Computed values

| Compound | Case | Method | Remark | Zn 2p3/2 core-level binding energy (CLBE, from the surface's pre-adsorption vacuum level, aligned to one measured peak) [eV] |
|---|---|---|---|---|
| hydroxylated wurtzite ZnO(0001) surface with 5.6 OH per nm² in bridge sites | surface Zn atom (bonded to 3 O, and to O of the adsorbate; 1.1 Å below the adsorbate-free surface's top heavy atom; one of 2 alike) beside the adsorbed product of the step OH* + AcOH → OAc* + H2O, adsorbed at a surface density of 0.92 × 10¹⁴ per cm² | r²SCAN ΔSCF on r²SCAN+rVV10 geometries | the slab has an unscreened polarization field; the slab's own field lowers the top's lines by roughly 0.2 eV against the substrate's; its calibration, in a metal, may not carry over; the product may have lower forms | 1024.36 |
| a-HfO2 with OH coverage of 6.7 nm⁻² | Zn atom (in C2H5Zn; bonded to C, and to 2 O of the surface) of the adsorbed product of the step O-H* + ZnEt2 → O-ZnEt* + C2H6, adsorbed at a surface density of 0.84 × 10¹⁴ per cm² | r²SCAN ΔSCF on r²SCAN+rVV10 geometries | its lab check passed, but had no case like this; one small patch, and a learned potential made the glass; its calibration, in a metal, may not carry over; the product may have lower forms | 1026.46 |